According to TASK, In-for-Si substitution near the Si4O5N2/Si(001) interface (3.4 Å on the silicon side of interface no. 1) (remark: one site in one model; one charge is only metastable; the same calculation in HSE06 missed its lab check) has a thermodynamic transition level ε(0/-1) relative to the Si valence band maximum of -0.06 eV. At the hybrid DFT (HSE06) level, interstitial O near the interfaces of the ZrO2/SiO2 stack on Si(001) (SiO2/Si(001) interface 1 (upper Si face), 0.9 Å into the a-SiO2, bound to 2 Si in the +1 charge state and 2 Si in the -2 state) (remark: one site in one model; a metastable level; its rebonding leaves an atom further out short of a bond; the defect moves or rebonds away from this site; not converged with the cell's size; this method missed its lab check) shows a thermodynamic transition level ε(+1/0) relative to the Si valence band maximum of 0.05 eV, a thermodynamic transition level (+1/0), energy below the conduction band minimum of Si of 1.07 eV, a +1/0 CTL referenced to the VBM of amorphous SiO2 of 3.95 eV, a depth of the (+1/0) defect level below the conduction band edge of amorphous SiO2 of 3.52 eV, a +1/0 CTL referenced to the VBM of amorphous ZrO2 of 3.14 eV and a depth of the (+1/0) defect level below the conduction band edge of amorphous ZrO2 of 1.92 eV.